Calculated properties

We ran r2SCAN+rVV10 on the (110) surface of Li3VO4 (space group P-43m, cubic) and found that its E_surf is 1.06 J m-2. When Hf2TeSe3 (space group P-3m1, trigonal) is calculated with r2SCAN, the electronic contribution to the dielectric constant from r2SCAN is 11.88. When the (001) surface of Zr3Ru4Bi (space group P4/mmm) is calculated with r2SCAN+rVV10, the electron work function is 3.47 eV. We ran r2SCAN+rVV10 on MoSi2-type OsAl2 and found that its shear elastic modulus is 160 GPa and its tensile modulus is 382 GPa. We ran r2SCAN on Nb4N5 (space group P-6m2, hexagonal) and found that its ΔEf is -1.07 eV per atom. When MgNi2Ga2 (space group P-3m1, trigonal) is calculated with HSE06, the mean atomic volume is 14.4 Å³/atom. We ran HSE06 on La5Nd3O12 (space group P3m1) (remark: 4f moments left out) and found that its net spin moment is 0.00 μB per atom. We ran HSE06 on Na2Si7As6 (space group P21/m) and found that its calculated smallest valence-to-conduction band separation at the same k-point is 1.25 eV. When B3AsO6 (space group P2_12_12_1, orthorhombic) is calculated with r2SCAN, with faces that a learned potential relaxed and DFT didn't, the nanoparticle formation energy ΔEf at a size of 5 nm, using slab models relaxed only with a machine-learned interatomic potential is -2.168 eV per atom. When TiAs (space group P6_3/mmc, hexagonal) is calculated with r2SCAN, the compression modulus is 120 GPa. We ran r2SCAN on BaPd5 (space group Pnma, orthorhombic) and found that its shear elastic modulus is 28 GPa and its tensile modulus is 77 GPa. We ran RPBE on the (010) surface of Cu2AuTe3 (space group Cmcm, orthorhombic) (slab: large) and found that its OH adsorption energy using the revised PBE functional of Hammer, Hansen and Nørskov is 1.30 eV, its OOH adsorption energy using the revised PBE functional of Hammer, Hansen and Nørskov is 4.51 eV and its E_ads(OH) − E_ads(OOH) (RPBE) is -3.21 eV. When AlSiCN (space group Pmc21) is calculated with HSE06, the calculated bandgap is 3.55 eV. When W9S16 (space group Cmcm, orthorhombic) is calculated with HSE06, the calculated bandgap is 1.18 eV. When Nd3BeAlSe3S4 (space group P6_3mc, hexagonal) is calculated with r2SCAN (remark: 4f moments left out), the net spin moment is 0.00 μB per atom. We ran r2SCAN+rVV10 on Sr(NO3)2 (space group P2_1/m, monoclinic) (treated as non-magnetic) and found that its density ρ is 2.95 g/cm³ and its cohesive energy is 4.35 eV per atom. Experimentally, Sr(NO3)2 (cubic, Pa-3) has a density of 2.99 g/cm³ (single crystal, 298 K). We ran r2SCAN on Ta2Os5GeB2 (space group P4/mbm) and found that its ΔEf is -0.40 eV per atom. We ran r2SCAN on Ti2Co (space group I4/mmm, tetragonal) and found that its shear elastic modulus is 78 GPa and its tensile modulus is 198 GPa. We ran HSE06 on LaTa3N6 (space group P2_1/m, monoclinic) and found that its calculated smallest valence-to-conduction band separation at the same k-point is 1.48 eV and its calculated band gap including spin-orbit coupling is 1.47 eV. When Na2Hf3N4 (space group R-3m, rhombohedral) is calculated with r2SCAN, the mean atomic volume is 14.3 Å³/atom. When Cu4Ti3O8 (space group R-3m, rhombohedral) is calculated with HSE06, the calculated smallest valence-to-conduction band separation at the same k-point is 2.05 eV, the density ρ is 4.92 g/cm³ and the energy relative to competing phases is 102 meV/atom. We ran r2SCAN on the (111) surface of Ba2SrSi4 (space group P42/mnm) (remark: on (111), N next to Ba, H to Ba and Si) and found that its dissociative adsorption barrier of gas-phase NH3 (r2SCAN) is 0.00 eV, its r²SCAN barrier height ΔE‡ for dissociating adsorbed NH3 is 0.78 eV and its r2SCAN transition-state energy for NH3 dissociation is 0 eV. When the (001) surface of MgCuGa2 (space group Pnma, orthorhombic) is calculated with r2SCAN, the E_surf is 0.86 J m-2. When the (101) surface of CaO3 (space group P-42_1m, tetragonal) is calculated with r2SCAN+rVV10, the VBM depth below vacuum is 4.80 eV.